Compound & Symmetry & System & Theory & Calculated largest eigenvalue gap in the neighborhood of the Fermi level [eV] & Calculated ε(lowest unoccupied) − ε(highest occupied) [eV] \\
\hline
Al$_{7}$GeIn$_{4}$P$_{12}$ & P1, No. 1 & close pair & r2SCAN meta-GGA & 1.093 & 0.373 \\
ordered Ge$_{1.5}$Si$_{1.5}$N$_{4}$ & P3, No. 143 & Sn substituting for Ge (Sn$_{\mathrm{Ge}}$) (site 1 of 2), 1 in 6 & PBE0@PBE & 5.336 & 5.336 \\